Calculated properties

## Ni₇Ru intermetallic [Fm3̄m, No. 225]
revPBE results
remark: doubtful
DOS near E_F (about ±0.2 eV): 1.744 states/eV per atom

## LaAuAl intermetallic [P6₃/mmc, No. 194]
r2SCAN meta-GGA results
DOS near E_F (about ±0.2 eV): 0.916 states/eV per atom

## Mn₃Fe₃Pb₂ intermetallic [P6̄m2, No. 187]
r2SCAN meta-GGA results
DOS near E_F (about ±0.2 eV): 0.900 states/eV per atom
spin polarization near E_F: -22.42 %
largest on-site spin moment: 3.033 μ_B

## strontium hafnium tantalum oxide (Sr₂HfTaO₆) [I4/m, No. 87]
DFT (PBEsol) results
DOS near E_F (about ±0.2 eV): 0.211 states/eV per atom